According to PET-OMAD-S (machine-learned potential), WSiC2 (space group R3m, No. 160) has a C44 of 58.15 GPa, a Poisson's ratio (Hill) of 0.339, a polycrystalline longitudinal sound velocity of 6.310 km s⁻¹, a v_t (polycrystal) of 3.116 km s⁻¹ and a Debye temperature (elastic) of 461.6 K.
At the PET-OMat-S (machine-learned potential) level, CdMn3Te4 (space group P-3m1, No. 164) (remark: not the ground state) shows a C44 of 9.11 GPa.
Measurements on Si (Fd-3m) find a longitudinal speed of sound of 8.97 km/s and a transverse speed of sound of 5.34 km/s. Measurements on Si (amorphous) find a Poisson's ratio of 0.22 (298 K). Measurements on Si (diamond, Fd-3m) find a Debye temperature of 645 K (300 K). At the GGA-PBEsol level, lonsdaleite silicon shows a C44 of 47.35 GPa, a Poisson's ratio (Hill) of 0.234, a polycrystalline longitudinal sound velocity of 8.664 km s⁻¹, a v_t (polycrystal) of 5.105 km s⁻¹ and a Debye temperature (elastic) of 619.9 K.
At the optB88-vdW level, ZrSn3Se8 (space group P-3m1) (remark: doubtful) shows a C44 of 8.10 GPa and a Poisson's ratio (Hill) of 0.295.
According to PET-OMat-S (machine-learned potential), TaGa2Al (space group I-4m2, No. 119) has a C44 of 74.83 GPa, a Poisson's ratio (Hill) of 0.251, a polycrystalline longitudinal sound velocity of 5.144 km s⁻¹, a v_t (polycrystal) of 2.966 km s⁻¹ and a Debye temperature (elastic) of 389.2 K.
According to PET-OMAD-S (machine-learned potential), V3Ta2NbC6 (space group P-6, No. 174) has a C44 of 108.2 GPa, a max. Γ phonon freq. (computed cell) of 758.9 cm^-1 and a ΔH_mix relative to VTaC2 (P-6) and VNbC2 (P-6) of 0.841 meV per atom.
At the PET-OMat-S (machine-learned potential) level, CdPb2Cl6 (space group P-31m, No. 162) shows a C44 of 14.87 GPa, a max. Γ phonon freq. (computed cell) of 234.2 cm^-1, a Poisson's ratio (Hill) of 0.349, a polycrystalline longitudinal sound velocity of 3.213 km s⁻¹, a v_t (polycrystal) of 1.546 km s⁻¹ and a Debye temperature (elastic) of 166.3 K.
According to MACE-MPA-0 (machine-learned potential), InAlSe3 (space group R32, No. 155) has a C44 of 15.04 GPa, a max. Γ phonon freq. (computed cell) of 252.2 cm^-1, a Poisson's ratio (Hill) of 0.362, a polycrystalline longitudinal sound velocity of 4.027 km s⁻¹, a v_t (polycrystal) of 1.871 km s⁻¹ and a Debye temperature (elastic) of 218.6 K.
At the rigid-ion Morse (force field) level, Li2ZrSiO5 (space group P4/nmm, No. 129) shows a C44 of 76.98 GPa, a max. Γ phonon freq. (computed cell) of 996.9 cm^-1, a Poisson's ratio (Hill) of 0.270, a polycrystalline longitudinal sound velocity of 9.161 km s⁻¹, a v_t (polycrystal) of 5.140 km s⁻¹ and a Debye temperature (elastic) of 768.2 K.
According to GGA-PBEsol, GaAlNP (space group P3m1, No. 156) (remark: doubtful) has a C44 of 52.65 GPa, a Poisson's ratio (Hill) of 0.315, a theoretical Vickers hardness (H_v, empirical model) of 7.562 GPa, a polycrystalline longitudinal sound velocity of 6.880 km s⁻¹, a v_t (polycrystal) of 3.577 km s⁻¹ and a Debye temperature (elastic) of 483.0 K.
At the MEAM (force field) level, FePd (iron palladium) (space group R-3m, No. 166) shows a C44 of 30.84 GPa.
At the MACE-MPA-0 (machine-learned potential) level, RuCuAl4 (space group I422) shows a C44 of 60.70 GPa and a Poisson's ratio (Hill) of 0.297.